Simulation summary

Formula	Space group	System	experiment	Method	Result
Bi2Te3 (bismuth telluride)	-	two-dimensional structure	-	HSE06@PBE	electron affinity 4.3 eV
rhombohedral BiFeO3	R3c	at 15 GPa	BiFeO3 (perovskite): saturation moment per atom = 0.01 μB (in a saturating field, 5 K, weak ferromagnetism of canted antiferromagnet, epitaxial film, SQUID magnetometry)	LDA+U	magnetic moment 0.0 μB per atom
SnAs2Se4	No. 119	-	-	PET-OMat-S (machine-learned potential)	lowest optical phonon at the zone centre (negative if imaginary) -147.9 cm⁻¹
In6Te7	No. 11	-	-	PET-OMAD-S (machine-learned potential)	shear modulus (Hill average) 13.23 GPa; Young's modulus (Hill average) 34.91 GPa; Poisson's ratio (Hill average) 0.319; longitudinal speed of sound in a polycrystal 2.717 km/s; transverse speed of sound in a polycrystal 1.401 km/s; elastic Debye temperature 150.3 K